Calculated properties

interstitial Be atom in fluorinated silicate glass (SiOF) containing 7% F, defect charge 0, ensemble average over cells by DFT (r2SCAN) (remark: the glass is a bond-switching model; charge or spin leaves the guest in some cells) → Bader charge on the beryllium (Be) atom at the migration transition state 1.77 e, total spin magnetic moment at the top of the migration barrier 0.0 μ_B, Be nearest-neighbor distance at the top of the migration barrier 1.45 Å, E_strain of the glass (transition state of migration) 11.12 eV
zirconium boride (P6/mmm), beryllium diffusion by exchange with a vacancy, on the Zr sublattice, in a pair with one Zr vacancy by DFT (r2SCAN) → q_Bader(Be) at the transition state 1.44 e, Be magnetic moment at the saddle point 0 μ_B, V_rel (saddle point) -3.3 Å3, d_min(Be-B) at the TS 2.08 Å, d_min(Be-Zr) at the TS 2.59 Å